First-principles data

Formula & Symmetry & System & Theory & Result & measured \\
\hline
Th5AsS4 & Immm & - & the Boltzmann equation for a metal (r2SCAN, scaled by Ziman's formula, with PBEsol's spin-orbit correction) & phonon-limited resistivity at 77 K by Ziman's formula in r2SCAN, with any correction for spin-orbit coupling 3.65 μΩ cm & - \\
InAsSe & Pm & - & r2SCAN+rVV10 & bulk modulus 23 GPa & - \\
Pt3CdO6 & Cmmm & - & HSE06 & volume 11.6 Å³/atom & - \\
TaNi5Cu2 & I4/mmm & - & r2SCAN & bulk modulus 213 GPa & - \\
Sc4TiNi5 & P4/mmm & (112) surface, no spin & r2SCAN & surface energy 1.65 J/m2 & - \\
CuBSeS & I2_12_12_1 & - & r2SCAN & shear modulus 60 GPa; Young's modulus 151 GPa & - \\
VIn3O6 & R-3 & - & r2SCAN+U & lowest optical vibration 91 cm⁻¹ & - \\
beta-B2O3 & Cmc21 & temperature: 300 & HSE06 & lattice thermal conductivity along c at 300 K by the Boltzmann equation in HSE06 125.67 W/(m K) & B2O3 (amorphous): thermal conductivity = 0.58 W/(m K) (300 K) \\
Y2CaO4 & Fd-3m & - & HSE06 & calculated band gap 5.81 eV & - \\
ordered AlAs0.875P0.125 & F-43m & - & r2SCAN+rVV10 & shear modulus 45 GPa; Young's modulus 114 GPa & - \\
SiTe & P-3m1 & - & rev-vdW-DF2 & formation energy 0.07 eV/atom & - \\
4H hexagonal Ag & - & - & r2SCAN & product of λ and the phonons' mean square energy 26.5 meV²; logarithmic mean energy of the phonons that couple in r2SCAN, with any correction for spin-orbit coupling 11.9 meV & - \\
BiRbO2 & C2/c & - & r2SCAN+rVV10 & calculated band gap 2.31 eV & - \\
NiTm2BaO5 & Pnma & - & r2SCAN & formation energy -3.15 eV/atom & - \\
CdLi2I4 & Pnma & - & r2SCAN+rVV10 & net magnetic moment 0.00 μB/atom & - \\
BeCa2N2 & C2/m & - & r2SCAN & calculated band gap 1.71 eV & - \\